Simulation summary

crystal & space group & case & theory & remark & result \\
\hline
GaScAlBN4 & Aem2 & - & PBE & doubtful & hole mass (harmonic mean over directions) 0.924 m_e \\
FeNi & R-3m & (11-20) surface, 5.0 Å film & PBE & - & net moment 1.75 μB per atom \\
rhombohedral MnCrTe$_{2}$(11-20) slab & R3m, rhombohedral & film thickness 6.6 Å & PBE & - & net moment 2.08 μB per atom \\
monoclinic Ta$_{2}$PdS$_{3}$Se$_{3}$ & Cm, monoclinic & ultrathin sheet, N = 2 layers & PBE+D3(BJ) & - & mean distance to the nearest neighbour 2.445 Å; height between the outermost atoms 9.456 Å; mean spacing of the layers 5.908 Å \\
sinoite (disilicon dinitride oxide) & - & (110) slab, film thickness 18.8 Å & PBEsol & - & electron affinity 3.02 eV \\
cubic GaRhLi$_{2}$ & F-43m, cubic & neutral vacancy on the Li sublattice (next to 4 Ga and 4 Li), 32-atom simulation cell, with respect to the elemental phases & PBE & doubtful: it includes the strain energy of another functional's geometry & defect formation energy 0.99 eV \\
rhombohedral ordered AlP$_{0.5}$As$_{0.5}$(11-20) slab & R3m, rhombohedral & film thickness 7.9 Å & PBE+D3 & - & ionization potential 5.38 eV \\
monoclinic ordered MoS$_{0.5}$Se$_{1.5}$ & P2/m, monoclinic & ultrathin sheet, 1-layer & PET-MAD-S 1.6+D3(BJ) (machine-learned potential) & - & energy of formation -0.75 eV per atom \\